Task: estimate the DFT (PBEsol) result for one adsorbed Nb atom on an Pd(111) substrate.
Answer: distance to the nearest Pd atom (at the easiest hop's saddle) 2.27 Å, height above the clean surface's outermost atom (at the easiest hop's saddle) 1.52 Å, Bader charge (at the easiest hop's saddle) 1.16 e and magnitude of its Hirshfeld spin moment (at the easiest hop's saddle) 0.00 μB